Compound	Symmetry	System	Method	Remark	Result
gaseous methylsilane (SiH3Me)	-	C atom (bonded to 3 H and Si), isolated molecular species	r2SCAN on r2SCAN+rVV10 geometries	-	ground-state Bader charge of C -0.76 e; final-state partial charge on C from Bader analysis, including the charge of the core hole -1.38 e
HfSiO4	I41/amd	vacancy of O next to a vacancy of O, charge -3, spin 1/2, about C1 symmetry, nucleus: Hf with 6 O at 2.19 to 2.68 Å and 1 Hf at 3.06 Å, with the most spin	DD-PBE0 on HSE06 geometries	-	N↑ − N↓ in the atom's Voronoi cell 0.436 electrons
clean Cu(111) vs. amorphous SiO₂ with 4.1 OH/nm²	-	initial uptake of HfCl4 after the inhibitor pyrrole (100 Pa; a full layer wherever it stays), p_precursor = 10 Pa	transition-state theory on optB88-vdW//r2SCAN+rVV10 (no better than guessing on published processes)	r2SCAN+rVV10 missed its lab check on sticking probabilities; first steps on ideal surfaces, not a film's selectivity; one patch of a glass that a learned potential made; the limits are for a further step that takes 1 s or no time; the slab has a lower form; this approach missed its lab check on selectivity; uptake on Cu(111) is rough; uptake on SiO2 is rough	lower bound on the orders of magnitude by which uptake is faster on Cu(111) than on SiO₂ at 150 °C -8.1; lower bound on the orders of magnitude by which uptake is faster on Cu(111) than on SiO₂ at 250 °C -9.6; lower bound on the orders of magnitude by which uptake is faster on Cu(111) than on SiO₂ at 350 °C -10.5; upper end of the range of log10(rate on Cu(111) / rate on SiO₂) for uptake at 150 °C 0.0; upper end of the range of log10(rate on Cu(111) / rate on SiO₂) for uptake at 250 °C 0.0; upper end of the range of log10(rate on Cu(111) / rate on SiO₂) for uptake at 350 °C 0.0
complex of one oxygen vacancy and added NH near the boundary between an amorphous SiO₂ film and the underlying amorphous InGaZnO₄ (atomistic model 2)	-	1.3 angstroms inside the InGaZnO₄ (amorphous) from interface 2	HSE06 hybrid DFT	one site in one model; a lower structure may be missing; not checked against measurements	NH binding energy in the n-type limit (εF at the CBM of amorphous InGaZnO₄, isolated-radical reference, positive means bound) 3.90 eV
monoclinic (P21/c) ZrO₂ with Nb on 3.12% of cation sites and N on 1.56% of anion sites	-	stress-free, Zr₃₁NbO₆₃N SQS supercell, one configuration	r2SCAN meta-GGA	not checked against measurements	mean optical dielectric constant 4.96
NO-adsorbed hydroxylated anatase TiO₂ (001) surface, 4.7 terminal OH groups/nm²	-	molecularly adsorbed at 0.78 per nm²	rev-vdW-DF2//r2SCAN+rVV10	not checked against measurements; the real surface's reconstruction is left out	binding energy to the surface (negative if bound) -0.24 eV
otherwise clean Si(001)-2×1	-	reaction H* + H* → H2(g) (recombinative desorption) at neighbouring atoms of two dimers in one row (Si-H and C-H), 2.36 nm² cell	r2SCAN+rVV10	-	d(H–H) at the TS (bond formed) 0.97 Å; transition-state interatomic distance of the Si–H bond broken in the reaction 1.95 Å; transition-state interatomic distance of the C–H bond broken in the reaction 1.62 Å; lower bound on the imaginary vibrational wavenumber of the transition state 1209 cm^-1
H₂O* + I* -> HI* + OH* step on the Si-terminated tetragonal WSi₂(112) slab	-	-	optB88-vdW//rev-vdW-DF2	not checked against measurements	reaction energy relative to isolated adsorbed species, without coadsorbate interactions 0.28 eV
Si(100)-p(2×2) (clean, buckled dimers)	-	Si atom (bonded to F and 3 C) of intact adsorbed SiMe3F, surface coverage 0.85 nm⁻²	r2SCAN on r2SCAN+rVV10 geometries	at best metastable, as a reacted form is lower	ground-state Bader charge of Si 2.88 e
the gas-phase reaction VCl3(NCO) → VCl3 + NCO	-	-	a collision-limit estimate on r2SCAN-D4//PBE0-D3(BJ)	not checked against measurements	log10 of an upper bound on the high-pressure rate constant in s⁻¹ at 200 °C -19.4; log10 of an upper bound on the high-pressure rate constant in s⁻¹ at 300 °C -12.8; log10 of an upper bound on the high-pressure rate constant in s⁻¹ at 400 °C -8.2
OH-terminated amorphous SiO₂ (4.1 OH nm⁻²)	-	reaction [C5H9O2]* + Ru(EtCp)2 → EtCp* + [C5H9O2]Ru(EtCp) (Ru(EtCp)2 = bis(ethylcyclopentadienyl)ruthenium) at a full inhibitor layer of pivalic acid (bound by tBuCOOH + OH* → C5H9O2* + H2O; 2.8 per nm²), less one molecule per cell,, 1.45 nm² periodic slab, gas held at 10 Pa	transition-state theory on r2SCAN+rVV10	not checked against measurements; from a constrained structure, not a true saddle; one patch of a glass that a learned potential made; the final products' energy is unknown; the slab has a lower form; with estimated vibrations	log10 of the net rate per site in s⁻¹ at 150 °C, ignoring competing reactions -54.7; log10 of the net rate per site in s⁻¹ at 250 °C, ignoring competing reactions -44.9; log10 of the net rate per site in s⁻¹ at 350 °C, ignoring competing reactions -38.2
bare (100) face of TiN	-	C atom (bonded to O and Mo; one of 5 alike) of intact adsorbed Mo(CO)6, surface coverage 0.86 nm⁻²	PBEsol ΔSCF on r2SCAN+rVV10 geometries	its lab check passed, but had no case like this; a charge-transfer final state, so the main line may lie higher	binding energy Eb of the carbon 1s level with respect to the Fermi energy after calibration to one experimental line 286.55 eV
oxygen vacancy (V_O) in amorphous indium zinc oxide with In:Zn = 5:1	-	averaged over 3 sites, each O site surrounded by 3 In + 1 Zn, Fermi level at the conduction band minimum, referenced to ½O₂	HSE06 hybrid DFT	a learned potential made the glass; not checked against measurements; some of its traps are shallow in r2SCAN, and may ionise in a larger cell	formation energy at charge 0 3.50 eV
an isolated pair of neutral Ne and Tc atoms	-	lowest electronic state found, positive if the Tc end is positive	scalar-relativistic r2SCAN	-	dipole moment μ at an interatomic distance of 1.8 Å -3.01 D; dipole moment μ at an interatomic distance of 2 Å -2.33 D; dipole moment μ at an interatomic distance of 2.2 Å -1.79 D; dipole moment μ at an interatomic distance of 2.4 Å -1.35 D; dipole moment μ at an interatomic distance of 2.6 Å -0.98 D; dipole moment μ at an interatomic distance of 2.8 Å -0.70 D
fluorinated monoclinic ZrO2(-111), with 18.0 F per nm²	-	reaction ZrH* + 3 F* → Zr vacancy + ZrHF3(g) at a top Zr atom (originally bonded to already come out onto the surface, 6.4 Å from its site, and has 6 F), in a rebuilt form of the surface, 1.33 nm² cell	RPBE//r2SCAN+rVV10	not checked against measurements; includes a rearrangement of the surface; the surface has many rebuilt forms, and lower ones may exist; the surface is metastable, as it has a lower form	etch product desorption energy -0.50 eV
the aqueous reaction H3PO4 + Si(OH)3(N(SiH3)2) → Si(OH)3(OP(O)(OH)2) + SiH3(NHSiH3)	-	undissociated molecules at 1 mol/L in pure water, no explicit solvent	ωB97M-V/SMD//B3LYP-D4	checked against only a few measurements	reaction Gibbs energy ΔrG at 25 °C -32.2 kJ mol⁻¹; electronic reaction energy ΔE -31.3 kJ mol⁻¹
the reaction BHI* → BH* + I* on Mo(321)	-	-	rev-vdW-DF2	-	breaking B-I bond distance at the TS 2.55 Å; magnitude of the imaginary frequency at the transition state in the rigid-slab approximation 57 cm^-1; net atomic Bader charges summed over the adsorbate in the transition state -0.88 e; zero-point energy correction to the forward activation energy -0.02 eV
unsupported w-GaN(0001) film (P6_3mc, 3 cation layers)	-	2×2 cell, with 1 × (N³⁻ added on the positive face and N³⁻ taken off on the negative face) per 35 Å² cell	r2SCAN on r2SCAN+rVV10 geometries	not checked against measurements; unsure, as the film's gap is nearly or fully closed in r2SCAN+rVV10	surface energy per unit area (mean of both faces) 2.77 J/m2; energy above the bulk wurtzite phase (P63mc) 1012.1 meV per cation; vacuum level difference between the polar faces (positive minus negative) -0.69 eV
gas-phase reaction between HfCl₄ and SiH₃ yielding HfCl₃ and SiH₃Cl by abstraction	-	-	ωB97M-V//ωB97X-D3(BJ)	this method missed its lab check on activation energies; the saddle lies below the separated products; strong spin-orbit coupling is left out	enthalpic barrier at 298 K from infinitely separated reactants along the doublet reaction path 20.2 kJ mol⁻¹
clean W(110) single-crystal surface	-	ordered monolayer of the thiol C12H23F3S (R-SH → RS* + ½ H2, R = 12,12,12-trifluorododecyl), coverage 3.54 molecules nm⁻², 1 per surface cell	optB88-vdW on rev-vdW-DF2 geometries	not checked against measurements; noisy by about 0.05 eV	bare-surface work function Φ0 5.06 eV
amorphous InGaZnO4	-	O atom (bonded to 1 In, 1 Ga and 2 Zn; 3.46 Å from the defect) at an O vacancy (charge 0; the missing O was bonded to 1 In, 1 Ga and 1 Zn; nearest metals In at 1.4 Å, Ga at 1.6 Å, Zn at 2.3 Å, Zn at 2.8 Å and Zn at 3.0 Å)	r2SCAN meta-GGA	not checked against measurements; a learned potential made the glass; with the core hole its sign may differ	initial-state ΔBE(O 1s) vs. the O mean in the defect-free film 0.58 eV; initial-state contribution to the O 1s binding energy shift, referenced to the same atom with no defect present 0.01 eV
amorphous 1:2:1 indium-gallium-zinc oxide	-	O atom (neighbours Zn at 1.98 Å (which has 5 O), Ga at 2.01 Å (5 O), In at 2.18 Å (5 O), In at 2.25 Å (5 O); 2.79 Å from the defect) at an O vacancy (charge +2; the missing O was bonded to 3 In; nearest metals In at 2.3 Å, In at 2.5 Å, In at 2.7 Å, Ga at 3.3 Å and Ga at 3.9 Å)	r2SCAN with a full core hole	such values missed their lab check; a learned potential made the glass	E_onset(with defect) − E_onset(without defect) for the same atom's O K-edge absorption -0.53 eV; change in oxygen K-edge X-ray absorption centroid energy from that of the same atom without the defect -0.18 eV
atomic Si adsorbed on Si/Ti-terminated C54-TiSi2(131) (axes a < b < c)	-	-	RPBE//rev-vdW-DF2	the same calculation in rev-vdW-DF2 missed its lab check	formation energy relative to SiH₄(g) and H₂(g) -0.61 eV
IrF₃⁻ formation by electron attachment to gas-phase IrF₃Cl with loss of a neutral chlorine atom	-	-	r2SCAN-D4//ωB97X-D3(BJ)	not checked against measurements; a ground state's spin is unsure	thermochemical threshold at 0 K 0.58 eV